Computed values

[r2SCAN meta-GGA] monoclinic ZrO2(-111) after fluorination to a coverage of 18.0 F/nm², recoil ejection of O from the surface, outward normal impulse on the oxygen atom, bound to the surface via 3 zirconium neighbors and recessed 1.89 Å from the highest atom, 1.33 nm² simulation cell at 0 K: mean length of its O-Zr bonds to the surface (before the kick) = 2.06 Å, Bader effective charge of the struck oxygen atom before momentum transfer = -1.26 e, mean Bader charge on the bonded Zr neighbors before the kick = 2.75 e